Computed values

MACE-MPA-0 (machine-learned potential) run on trigonal ordered Mg0.5Cd0.5O in P3m1 finished: formation energy = -1.91 eV/atom
GGA-PBE run on monoclinic In3GaP2As2 in Cm finished: formation energy = -0.25 eV/atom
SevenNet-l3i5 (machine-learned potential) run on Cd2Ge2S3Te in Pmmm finished: formation energy = -0.26 eV/atom
PET-OMAD-S (machine-learned potential) run on hexagonal MgGa2P2 in P6_3/mmc finished: formation energy = -0.39 eV/atom
PBE+D3(BJ) run on monoclinic WNbS3Se in Cm finished: formation energy = -0.96 eV/atom
GGA-PBE run on trigonal NbSi3C2Ge2 in P3m1 finished: formation energy = 0.15 eV/atom
rSCAN run on monoclinic In6AsSb5 in Cm (remark: doubtful: it includes the strain energy of another functional's geometry) finished: formation energy = -0.25 eV/atom
r²SCAN run on orthorhombic ZnIn2S4 (indium zinc sulfide) in Ama2 finished: formation energy = -0.81 eV/atom
r²SCAN run on orthorhombic VW3 in Cmmm finished: formation energy = -0.06 eV/atom
SCAN run on monoclinic ZrSnS2Se2 in Pm (remark: doubtful: it includes the strain energy of another functional's geometry) finished: formation energy = -0.99 eV/atom
r²SCAN run on HfNb2CrC4 in R3m finished: formation energy = -0.62 eV/atom
GGA-PBE run on monoclinic Ga5AlN6 in Cm (remark: doubtful: it includes the strain energy of another functional's geometry) finished: formation energy = -0.74 eV/atom
GGA-PBE run on monoclinic SnCdZn2O4 in Pm (remark: doubtful: it includes the strain energy of another functional's geometry) finished: formation energy = -1.16 eV/atom
GGA-PBEsol run on rock-salt stannous sulfide finished: formation energy = -0.47 eV/atom [experimental value: SnS (Pnma): formation enthalpy -101.8 kJ/mol (298 K)]
RPBE run on monoclinic Ag2GaAlO4 in C2/m finished: formation energy = -1.39 eV/atom
GGA-PBEsol run on monoclinic InGaAlSb3 in Cm, initial space group Cm, form 2 finished: formation energy = -0.09 eV/atom
PET-OMat-S (machine-learned potential) run on Mn3CoNi2P3 in Amm2 finished: formation energy = -0.60 eV/atom
GGA-PBE run on hexagonal KAs4O6Br in P6/mmm finished: formation energy = -1.30 eV/atom
SevenNet-l3i5+D3(BJ) (machine-learned potential) run on cubic GeCO4 in F-43m finished: formation energy = -0.99 eV/atom
DFT-LDA run on tetragonal Pb2HfSnO6 in I4mm (remark: doubtful: it includes the strain energy of another functional's geometry) finished: formation energy = -2.34 eV/atom
GGA-PBE run on Cs4LiFeBr8 in P4/mmm (remark: doubtful: it includes the strain energy of another functional's geometry) finished: formation energy = -1.62 eV/atom
GGA-PBE run on orthorhombic Pb4Sn2Bi2O13 in Imm2 finished: formation energy = -1.26 eV/atom
r²SCAN run on Fe2CoNi2 in R-3m (remark: doubtful: it includes the strain energy of another functional's geometry) finished: formation energy = 0.01 eV/atom
r²SCAN+rVV10 run on hexagonal ordered NiS0.5Se0.5 in P-6m2 finished: formation energy = -0.34 eV/atom
rev-vdW-DF2 run on orthorhombic ordered W0.5Mo0.5Se2 in Pmma finished: formation energy = -0.62 eV/atom
GGA-PBE run on trigonal ordered Ga0.5Al0.5P in P3m1 (remark: doubtful: it includes the strain energy of another functional's geometry) finished: formation energy = -0.51 eV/atom
GGA-PBE run on hexagonal NbMoN2 in P-6m2 (remark: doubtful: it includes the strain energy of another functional's geometry) finished: formation energy = -0.61 eV/atom
PBE+D3 run on trigonal B3PAsSb in P3m1 finished: formation energy = 0.08 eV/atom
TPSS run on tetragonal Cs2SrV4O12 in P4/mmm finished: formation energy = -2.46 eV/atom
PET-OMat-S (machine-learned potential) run on MgY2Ge2 in P4/mbm finished: formation energy = -0.80 eV/atom
rev-vdW-DF2 run on trigonal In2Ga2P3Sb in P3m1 finished: formation energy = -0.14 eV/atom
PBE+U run on monoclinic Li2Mn3GaO6 in C2 finished: formation energy = -2.12 eV/atom